Calculated properties

Within PBEsol, NaPb3 [Pm-3m] (remark: doubtful) is found to have an avg. Fermi velocity vF of 6.000 10⁵ m/s.
silver [Fm3̄m] ((001) plane strained biaxially by +0.75%) was studied in PBEsol+SOC, where its avg. Fermi velocity vF equals 14.11 10⁵ m/s.
Within r2SCAN, hcp rhenium (7.5 GPa) (remark: doubtful) is found to have an avg. Fermi velocity vF of 5.401 10⁵ m/s.
L12 ScGa₃ [Pm3̄m] ((111) plane strained biaxially by -2.25%) was studied in PBE (remark: doubtful), where its avg. Fermi velocity vF equals 6.123 10⁵ m/s.
Within PBEsol, B2 PdCu [Pm3̄m] is found to have an avg. Fermi velocity vF of 3.773 10⁵ m/s, a Drude ħω_p (rms average over x, y and z) of 5.995 eV and a ρ0λ averaged over transport directions of 8.459 10⁻¹⁶ Ω m².
Within MS2, HfAu₂In [Fm3̄m] (remark: doubtful) is found to have an avg. Fermi velocity vF of 8.244 10⁵ m/s.
AuIn₂Sn [P6̄m2] (constrained to the AuAg₂Sn lattice) was studied in PBE (remark: doubtful), where its avg. Fermi velocity vF equals 10.70 10⁵ m/s.
hexagonal close-packed lanthanum was studied in r²SCAN+SOC (remark: doubtful), where its avg. Fermi velocity vF equals 3.107 10⁵ m/s.
Within PBE, hcp Mg [P63/mmc] (+1% biaxial strain in the (0001) plane) (remark: doubtful) is found to have an avg. Fermi velocity vF of 9.492 10⁵ m/s.
Within AM05, LaIn₃ [Pm3̄m] (remark: doubtful) is found to have an avg. Fermi velocity vF of 5.919 10⁵ m/s.
Within PBE, L12 lanthanum tristannide (constrained to the LaPb₃ lattice) (remark: doubtful) is found to have an avg. Fermi velocity vF of 5.377 10⁵ m/s.
Within PBE, TaAgCo₂ [P4/mmm] is found to have an avg. Fermi velocity vF of 3.881 10⁵ m/s, a Hill-averaged shear modulus GH of 97.61 GPa, an E_VRH of 253.0 GPa, an elastic tensor component C11 of 318.2 GPa, an elastic tensor component C12 of 117.8 GPa and an elastic tensor component C13 of 176.1 GPa.
Within LDA, AuCu3-type YIn3 [Pm-3m] (-4.5% biaxial strain in the (001) plane) (remark: doubtful) is found to have an avg. Fermi velocity vF of 6.593 10⁵ m/s.
AuCd-type MoPt was studied in PW91+SOC, where its avg. Fermi velocity vF equals 3.555 10⁵ m/s.
Within SCAN, GaAu [P4/nmm] (remark: doubtful) is found to have an avg. Fermi velocity vF of 9.073 10⁵ m/s.
Within PBEsol, alpha-gallium (remark: doubtful) is found to have an avg. Fermi velocity vF of 7.706 10⁵ m/s.